DFT results

Task: estimate the r2SCAN result for Ga3Al5N7Sb (P3m1).
Answer: mean atomic volume 13 A^3/atom

Q: What does HSE06 give for PtPdV6Si4 (Pm) (-3% strain applied along the [010] axis)?
A: The mean atomic volume is 13 A^3/atom.

Task: estimate the MACE-MPA-0 (machine-learned potential) result for Ni5Cu4Ge2Sb (P3m1) (remark: doubtful: the cells may differ in a second way, such as a distortion that only some of them made, so their differences needn't come from the stated change).
Answer: mean atomic volume 13 A^3/atom

Task: estimate the PBEsol result for CaNiF6 (R-3) (+1.2% biaxial strain parallel to (11-20)).
Answer: mean atomic volume 13 A^3/atom

Q: What does r2SCAN+rVV10 give for UNi4Al (F-43m) (+1% biaxial strain in the (001) plane)?
A: The mean atomic volume is 13 A^3/atom.

Q: What does rev-vdW-DF2 give for Hf4SnS7Se3 (P3m1) (+2.4% strain applied along the [11-20] axis)?
A: The mean atomic volume is 23 A^3/atom.

Q: What does rVV10 give for C5H10N2Te2 (C2/c) (at a pressure of 6 GPa)?
A: The mean atomic volume is 9 A^3/atom.

Task: estimate the r2SCAN result for MgFe2O3 (C2/m).
Answer: mean atomic volume 10 A^3/atom

Task: estimate the HISS result for La2Pd4Al3Si (P-4m2).
Answer: mean atomic volume 19 A^3/atom

Q: What does PET-OMat-S (machine-learned potential) give for Cr3Co (Pm-3n) (+0.8% strain applied along the [001] axis)?
A: The mean atomic volume is 11 A^3/atom.

Q: What does PBEsol give for Li7Au2 (P-31m)?
A: The mean atomic volume is 16 A^3/atom.

Task: estimate the HSE06 result for Ga3VO7 (R3m).
Answer: mean atomic volume 12 A^3/atom